Calculations on CoMg (Pm-3m) with GGA-PBEsol yield a density of states within about 0.2 eV of the Fermi level of 1.555 states/eV per atom, a mean Fermi velocity of 2.429 10⁵ m/s, a spin polarisation near the Fermi level of -83.61 % and a largest spin moment on one atom of 0.774 μB.

With HSE, we obtain for orthorhombic MgY2Co2 (Immm) (at 1.5 GPa) a density of states within about 0.2 eV of the Fermi level of 0.352 states/eV per atom.

With rSCAN, we obtain for ScHf2N2 (Immm) a density of states within about 0.2 eV of the Fermi level of 0.459 states/eV per atom.

With HSE, we obtain for hexagonal Ru5Al (P-62m) (on the lattice of Cu5Al) a density of states within about 0.2 eV of the Fermi level of 0.838 states/eV per atom.

With r²SCAN+rVV10, we obtain for tetragonal Ca4CoCuAg2N2 (I4/mmm) a density of states within about 0.2 eV of the Fermi level of 0.399 states/eV per atom, a spin polarisation near the Fermi level of -21.72 % and a largest spin moment on one atom of 1.597 μB.

Calculations on tetragonal LaNiZn (P4/nmm) (on the lattice of LaNiAl) with optB88-vdW (remark: doubtful: a control may not isolate what it is meant to, or may not be quite as described) yield a density of states within about 0.2 eV of the Fermi level of 0.907 states/eV per atom.

Calculations on orthorhombic VCu2 (Immm) with r²SCAN yield a density of states within about 0.2 eV of the Fermi level of 0.566 states/eV per atom, a mean Fermi velocity of 2.983 10⁵ m/s, a shear modulus (Hill average) of 49.80 GPa, a Young's modulus (Hill average) of 137.0 GPa, a Poisson's ratio (Hill average) of 0.375 and a longitudinal speed of sound in a polycrystal of 5.505 km/s.

With HISS, we obtain for orthorhombic TiWCoCu (Pmmm) a density of states within about 0.2 eV of the Fermi level of 0.564 states/eV per atom, a mean Fermi velocity of 4.610 10⁵ m/s, a shear modulus (Hill average) of 78.43 GPa, a Young's modulus (Hill average) of 208.9 GPa, a Poisson's ratio (Hill average) of 0.332 and a longitudinal speed of sound in a polycrystal of 5.261 km/s.

Calculations on tetragonal Ti3Cu2 (I4/mmm) (at 2 GPa) with HSE03 yield a density of states within about 0.2 eV of the Fermi level of 0.829 states/eV per atom.

Calculations on tetragonal NiAgCu2 (P4mm) with vdW-DF2 (remark: doubtful: it relaxed to a cell whose proportions differ from the given one's by over 8%) yield a density of states within about 0.2 eV of the Fermi level of 0.469 states/eV per atom and a mean Fermi velocity of 5.150 10⁵ m/s.

Calculations on RuRhP (F-43m) with r²SCAN+SOC yield a density of states within about 0.2 eV of the Fermi level of 0.923 states/eV per atom and a mean Fermi velocity of 4.792 10⁵ m/s.

Calculations on trigonal B4N3P (P3m1) with HISS yield a density of states within about 0.2 eV of the Fermi level of 0.025 states/eV per atom.

With HSE12+SOC, we obtain for tetragonal TaNb2Mo5 (I4/mmm) (-0.5% biaxial strain in the (001) plane) a density of states within about 0.2 eV of the Fermi level of 0.412 states/eV per atom, an energy relative to the unstrained cell of 1.298 meV/atom and a mean in-plane stress, positive in tension of -2.598 GPa.

Calculations on alpha′-Ag3In (Pm-3m) (+1% uniaxial strain along [111], other dimensions held) with r²SCAN yield a density of states within about 0.2 eV of the Fermi level of 0.292 states/eV per atom and a mean Fermi velocity of 12.63 10⁵ m/s.

Calculations on tetragonal CrRh4 (I4/m) (+0.5% uniaxial strain along [100]) with rev-vdW-DF2 yield a density of states within about 0.2 eV of the Fermi level of 1.136 states/eV per atom, a spin polarisation near the Fermi level of 17.40 % and a largest spin moment on one atom of 1.915 μB.

With GGA-PBEsol, we obtain for cubic V3SnN (Pm-3m) a density of states within about 0.2 eV of the Fermi level of 1.059 states/eV per atom, a shear modulus (Hill average) of 93.19 GPa, a Young's modulus (Hill average) of 244.7 GPa, an elastic constant C11 of 368.7 GPa, an elastic constant C12 of 142.3 GPa and an elastic constant C44 of 81.81 GPa.

With r²SCAN, we obtain for tetragonal Ag2Ru5 (I4/mmm) a density of states within about 0.2 eV of the Fermi level of 1.012 states/eV per atom.

With HSE, we obtain for tetragonal ZrPtCoZn (I-4m2) a density of states within about 0.2 eV of the Fermi level of 0.284 states/eV per atom, a spin polarisation near the Fermi level of 87.39 %, a shear modulus (Hill average) of 54.63 GPa, a Young's modulus (Hill average) of 146.4 GPa, a largest spin moment on one atom of 1.718 μB and a Poisson's ratio (Hill average) of 0.340.

With DFT-LDA, we obtain for orthorhombic RuIr3 (Cmmm) a density of states within about 0.2 eV of the Fermi level of 0.853 states/eV per atom and a mean Fermi velocity of 7.027 10⁵ m/s.

Calculations on Al4Si (I4/m) with DFT-LDA yield a density of states within about 0.2 eV of the Fermi level of 0.392 states/eV per atom.

With GGA-PBEsol, we obtain for tetragonal LuAgO (P4/nmm) a density of states within about 0.2 eV of the Fermi level of 0.162 states/eV per atom, a shear modulus (Hill average) of 30.49 GPa, a Young's modulus (Hill average) of 81.44 GPa, an elastic constant C11 of 130.6 GPa, an elastic constant C12 of 84.72 GPa and an elastic constant C13 of 47.55 GPa.

Calculations on orthorhombic Ga4NP2Bi (Pmm2) with HSE yield a density of states within about 0.2 eV of the Fermi level of 0.155 states/eV per atom.

With r²SCAN+rVV10, we obtain for trigonal Hf2CoPdGe2 (P3m1) a density of states within about 0.2 eV of the Fermi level of 0.447 states/eV per atom.

Calculations on tetragonal Ir2MnGa (P4/mmm) with r²SCAN+SOC yield a density of states within about 0.2 eV of the Fermi level of 0.547 states/eV per atom, a largest spin moment on one atom of 3.846 μB and a largest orbital moment on one atom, in size of 0.044 μB.

With OFR2, we obtain for hexagonal TaRhPt (P63/mmc) a density of states within about 0.2 eV of the Fermi level of 0.490 states/eV per atom.

Calculations on V3Pd2 (I4/mmm) with HSE yield a density of states within about 0.2 eV of the Fermi level of 0.557 states/eV per atom.

Calculations on tetragonal Rb2CrBr4 (I4/mmm) (on the lattice of Rb2CrCl4) with r²SCAN yield a density of states within about 0.2 eV of the Fermi level of 0.126 states/eV per atom, a spin polarisation near the Fermi level of 100 % and a largest spin moment on one atom of 3.674 μB.

Calculations on tetragonal BaMgAl (I4/mmm) with TM yield a density of states within about 0.2 eV of the Fermi level of 0.679 states/eV per atom.

Calculations on LaCu2Ga3 (P6/mmm) (+0.8% biaxial strain in the (10-10) plane) with r²SCAN yield a density of states within about 0.2 eV of the Fermi level of 0.281 states/eV per atom, an energy relative to the unstrained cell of 1.235 meV/atom and a mean in-plane stress, positive in tension of 1.428 GPa.

With MGGAC, we obtain for cubic IrSn2 (Fm-3m) a density of states within about 0.2 eV of the Fermi level of 0.380 states/eV per atom and a mean Fermi velocity of 8.449 10⁵ m/s.

Calculations on LaAu4Pd (F-43m) with r²SCAN yield a density of states within about 0.2 eV of the Fermi level of 0.551 states/eV per atom, a Drude plasma energy (mean over directions) of 4.378 eV and a resistivity times mean free path, ρλ (mean over directions) of 13.91 10⁻¹⁶ Ω m².

With mBEEF, we obtain for AgLa2Y (I-4m2) (remark: doubtful: the average over energy may be far from the value at the Fermi level itself, and can even change the other way) a density of states within about 0.2 eV of the Fermi level of 1.486 states/eV per atom.